Computed values

[DD-RSH-CAM] InAlP2 (space group No. 115), Zr-on-Al substitution (remark: this method missed its lab check on levels): 300 K emission peak width (FWHM) for capture of a VBM hole by the 0 charge state = 0.22 eV
[DD-RSH-CAM] CuAu-I GaAlAs2, Ir-on-Ga substitution, ordered alloy: 300 K emission peak width (FWHM) for capture of a VBM hole by the -1 charge state = 0.22 eV
[HSE06] MgZnO2 (space group No. 26), Co at an interstitial site, ordered alloy (remark: a lower state may be missing; this method missed its lab check on levels): 300 K emission peak width (FWHM) for capture of a VBM hole by the +1 charge state = 0.76 eV
[HSE06] Ga3AlP4 (space group P-43m), Au on Al's site, an ordered alloy: 300 K emission peak width (FWHM) for capture of a VBM hole by the -2 charge state = 0.25 eV